Calculations on a Ta atom (bonded to 5 O, and to O of the surface) of intact adsorbed Ta(OMe)5 on (101) surface of α-cristobalite SiO2 with a single-silanol density of 4.9 nm⁻² (surface coverage 0.61 nm⁻²) with r2SCAN ΔSCF on r2SCAN+rVV10 geometries (remark: not checked against measurements; less sure for a transition metal in a compound) yield a core-level Ta 4f7/2 binding-energy shift (relative to Ta bonded to 5 O in gaseous Ta(OMe)5) of -0.02 eV, an initial-state part of the Ta 4f7/2 shift (relative to Ta bonded to 5 O in gaseous Ta(OMe)5) of 0.62 eV and a final-state (screening) part of the Ta 4f7/2 shift (relative to Ta bonded to 5 O in gaseous Ta(OMe)5) of -0.64 eV.
Calculations on Re migration by the interstitial mechanism in TiTaN2 [I41/amd] (an ordered alloy) with r2SCAN yield a Bader charge of Re in the lowest-energy configuration of 0.00 e, a magnetic moment of the rhenium atom in the minimum-energy configuration of 0 Bohr magnetons, a relaxation volume Ω_rel of the lowest-energy state of 24.7 Å^3, a closest Re-N contact in the lowest-energy structure of 2.01 angstrom, a closest Re-Ti contact in the lowest-energy structure of 2.24 angstrom and a closest Re-Ta contact in the lowest-energy structure of 2.54 angstrom.
Calculations on CH2CHCH* dissociation to CHCHCH* + H* on the (100) face of Ni-terminated δ-Ni2Si, axes chosen so that b < a < c, carrying 15.3 Si per nm² (1.05 nm² of surface per periodic cell) with harmonic transition-state theory on optB88-vdW//rev-vdW-DF2 (remark: the same calculation in rev-vdW-DF2 missed its lab check on clean surfaces' barriers; the surface itself rearranges) yield a log10 of the forward rate constant in s⁻¹ at 200 °C of -1.4, a log10 of the forward rate constant in s⁻¹ at 300 °C of 1.3 and a log10 of the forward rate constant in s⁻¹ at 400 °C of 3.2.
With HSE06, we obtain for a substitutional Re impurity at the Zn site in MgZn7Se8 [F-43m] (ordered compound, not a random alloy, Wyckoff site 4b, 4 × Se at d_avg = 2.47 Å) a zero-phonon transition energy for electron capture by the q = +2 defect of 1.95 eV, an E_rel (e⁻ capture at q = +2) of 0.23 eV, a mean phonon energy ħω for electron capture at q = +2 of 23 meV, a lower bound to the Huang-Rhys S factor for electron capture at a centre in charge state +2 of 9.7, a classical electron capture barrier for charge state +2 of 3.25 eV and a luminescence band maximum for radiative capture of an electron by the defect with charge +2 of 1.72 eV.
Calculations on an unsupported 6-cation-layer ZrO2 (001) slab cleaved from the tetragonal P42/nmc phase (indexed with a = 3.6 Å, b = 3.6 Å, c = 5.2 Å, 1 × (3 O → 2 N) per face per 26 Å² cell) with one-shot HSE06 on r2SCAN+rVV10 orbitals and geometries (remark: not checked against measurements; the bare film is only metastable; it may have no barrier to the lower form; only metastable) yield an energy of the substituted film plus released H2O minus that of the bare film plus consumed NH3, per 3 O replaced by 2 N of 5.838 eV and an ionisation energy minus that of the adsorbate-free film (taken from the bulk valence band edge, mean of both sides) of -1.98 eV.
Calculations on aqueous-phase Y–O bond breaking by the HF2⁻ anion in yttrium silicate modeled by the Y(OH)2(H2O)-OSi(OH)3 cluster (3 extra explicit H2O, [etchant] = 1 M, incoming ligand coordinates to the metal first) with PBE0-D3(BJ)/SMD//B3LYP-D4 (remark: this method missed its lab check; includes the metal's uptake of water; the metal may hold too few waters; forms with a further bridge, which can be much lower, were left out) yield a ΔG of the product complex vs. separated reactants (25 °C) of -81.9 kJ mol⁻¹.
Calculations on the band of the symmetric C-H stretch of CH3 bonded to Ru (one mode per cell) at the reacting site after the step Pt(MeCp)Me3 → Pt(MeCp)Me2* + Me* on Ru(0001) surface with a (2×2) overlayer of O in hcp hollows at 0.25 ML coverage (cell covering 1.0 square nanometres) with r2SCAN+rVV10 (remark: the product may have lower forms) yield a mean bond distance of the stretching bonds of 1.094 angstrom and a bond-parallel Cartesian force constant k∥ between the two bonded atoms of 29.8 eV/Å².
Calculations on gaseous SMe (name: methanethiyl radical) with r2SCAN-D4//ωB97X-D3(BJ) (remark: not checked against measurements) yield an adiabatic ionization potential with rearrangement of the cation of 7.99 eV.
With HSE06 ΔSCF on r2SCAN+rVV10 geometries, we obtain for a P atom (bonded to 3 H, and to Hf of the surface) of intact adsorbed PH3 on HfO2(-111) (monoclinic, fluorinated, F coverage 18.3 nm⁻²) (surface coverage 0.76 nm⁻²) (remark: its lab check passed, but had no case like this; the surface is metastable, as it has a lower form; a bond of the surface opens) an EB(P 2p3/2) (adsorbate-free surface E_vac = 0, calibrated to one experimental line) of 137.55 eV.
Calculations on the removal of one surface atom as WO2F2(g) on (110) face of W carrying half a monolayer of O adatoms in threefold hollows with 2×1 periodicity, following adsorptive uptake of 10.6 F per nm² (simulation cell with a 1.13 nm² cross-section parallel to the surface) with rev-vdW-DF2//r2SCAN+rVV10 (remark: not checked against measurements; a rebuilt layer, which a real surface needn't reach; an upper bound) yield an energy cost of removal at the easiest site found, with any ligands abstracted from the surface of 3.16 eV.
Calculations on a Ga atom (neighbours O at 1.81, 1.82, 1.84 and 1.89 Å; nearest metal Zn at 3.03 Å) in amorphous Ga-Zn oxide (Ga:Zn = 1:1) (defect-free, quenched sample 8) with r2SCAN ΔSCF (remark: not checked against measurements; a learned potential made the glass) yield a Ga 2p binding energy relative to the average for gallium in the defect-free film of 0.34 eV.
With r2SCAN+rVV10, we obtain for polar orthorhombic (Pca21) HfO2 with Al on 12.5% of the cation sites and compensating vacancies on 3.12% of the O sites ((001) film at -2% biaxial strain, one quasi-random Hf28Al4O62 cell, uniform polarization reversal with the polar and spacer layers swapping roles) (remark: not checked against measurements; a more distorted form of the stress-free polar phase is lower) a polarization reversal barrier of 18.3 meV per formula unit, an energy difference between the reversed and initial states at fixed dopant positions of -26.5 meV per formula unit and a spontaneous polarisation along c, taken as half the switched charge of 35.1 μC/cm².
Calculations on the gas-phase dissociative ionization e⁻ + Cr(CO)4(NCMe) → Cr(CO)3(NCMe) + CO⁺ + 2 e⁻ (NCMe: acetonitrile) with B2GP-PLYP-D3(BJ)//ωB97X-D3(BJ) (remark: not checked against measurements) yield a thermodynamic threshold energy at 0 K of 15.70 eV.
With r2SCAN, we obtain for interstitial-type H defect near the interface of an orthorhombic HfO2(100) layer on non-crystalline SiO2 (1.5 Å inside a-SiO2 from interface 2, coordinated by 1 O (q = +1) or by 1 Hf and 1 Si (q = -1)) (remark: one site in one model; its depth differs with its charge; the same calculation in HSE06 missed its lab check) an ε(+1/-1) above the valence band of orthorhombic-phase HfO2 of 3.62 eV.
With r2SCAN, we obtain for a substitutional Rh impurity at the In site in InP (lowest-energy structure taken separately for each charge) a relaxation volume (charge state -1, electron reservoir at the VBM) of -14.7 Å^3, a relaxation volume for q = -1, EF at the CBM of -28.4 Å^3, a gradient of formation energy against tensile biaxial strain, (001) plane, charge -1, p-type limit (EF at VBM) of 57 meV/% and a slope of defect formation energy vs. tensile strain, uniaxial stress along [110], charge -1, Fermi level at the valence band edge of 28 meV/%.
Calculations on an unsaturated bond on a Ga atom bonded to three As atoms, close to the interface of Al2O3 on In0.5Ga0.5As(110) (1.2 Å into the In0.5Ga0.5As from interface 1, the upper (110) face of In0.5Ga0.5As against Al2O3, total charge 0, reaction: Ga-H → bare Ga + H in a nearby bond) with r2SCAN + harmonic transition-state theory (remark: one path at one site in one model; the bonds that change differ from those named; an end point may not be fully relaxed; the path dips below its end; only H's modes are counted; no tunnelling; not checked against measurements) yield a ratio of reverse rate constants for H and D, kr(H)/kr(D), at 125 °C of 1.9 and a ratio of reverse rate constants for H and D, kr(H)/kr(D), at 400 °C of 1.6.